{"formula": "trigonal CdZnGaAsS2", "sg": "P3m1, No. 156", "xc": "DFT-r2SCAN", "net magnetization [Bohr magnetons per atom]": 0.00}
{"formula": "c-BN", "xc": "r²SCAN+rVV10", "net magnetization [Bohr magnetons per atom]": 0.00}
{"formula": "monoclinic GdSc15O24", "sg": "Pm, No. 6", "xc": "DFT-r2SCAN", "remark": "the magnetic order is undecided", "net magnetization [Bohr magnetons per atom]": 0.17}
{"formula": "tetragonal LaB2C2", "sg": "P4/mbm, No. 127", "xc": "r²SCAN+rVV10", "net magnetization [Bohr magnetons per atom]": 0.00}
{"formula": "rhombohedral Li2SiTeO6", "sg": "R3, No. 146", "xc": "r²SCAN+rVV10", "net magnetization [Bohr magnetons per atom]": 0.00}
{"formula": "monoclinic Y5Co4Al3", "sg": "Pm, No. 6", "xc": "DFT-r2SCAN", "net magnetization [Bohr magnetons per atom]": 0.01}
{"formula": "orthorhombic SeO2", "sg": "Pbca, No. 61", "xc": "r²SCAN+rVV10", "net magnetization [Bohr magnetons per atom]": 0.00}
{"formula": "Sr2CaGeI2", "sg": "C2/m", "xc": "r²SCAN+rVV10", "net magnetization [Bohr magnetons per atom]": 0.00}
{"formula": "Ba5Mo4O15", "sg": "P-3m1", "xc": "DFT-r2SCAN", "net magnetization [Bohr magnetons per atom]": 0.00}
{"formula": "LaBi2O3N", "sg": "P21/m", "xc": "r²SCAN+rVV10", "net magnetization [Bohr magnetons per atom]": 0.00}
{"formula": "trigonal GdBi11Ge12Te36", "sg": "P321, No. 150", "xc": "r²SCAN+rVV10", "remark": "the magnetic order is undecided", "net magnetization [Bohr magnetons per atom]": 0.12}
{"formula": "tetragonal Zn2AuAlTe4", "sg": "I-42m, No. 121", "xc": "DFT-r2SCAN", "net magnetization [Bohr magnetons per atom]": 0.00}